Simulation summary

Calculations on orthorhombic NiSBr in No. 59 with rev-vdW-DF2 yield a DOS within ~0.2 eV of E_F of 0.578 states/eV per atom.